DFT results

Within r2SCAN, an O atom (bonded to 4 In; 3.84 Å from the defect) at interstitial H (charge +1; as a hydroxyl; nearest metals In at 2.6 Å, Zn at 2.6 Å, In at 2.6 Å, Ga at 2.7 Å and Zn at 2.9 Å) in amorphous InGaZnO4 (cooled at 3 K/ps) (remark: not checked against measurements; a learned potential made the glass; includes a lasting rearrangement of the glass; without the cell's charged background, about 0.2 eV higher per unit of positive charge; with the core hole its sign may differ) is found to have an O 1s XPS binding energy shift (initial-state approximation) referenced to the mean of all O sites in the defect-free film of 0.77 eV and an O 1s BE shift (initial state only, same atom, defective minus pristine) of -0.01 eV.